formula  symmetry  case  functional  result
D03 Fe₃Ge  -  (110) surface plane  r2SCAN meta-GGA  work function 4.62 eV
monoclinic Be₂₃Si₅N₂₂  Pm  -  derived from r²SCAN and from diffusion Monte Carlo on cohesion (with LDA's fixed nodes)  cohesive energy per volume by diffusion Monte Carlo 0.733 eV/Å³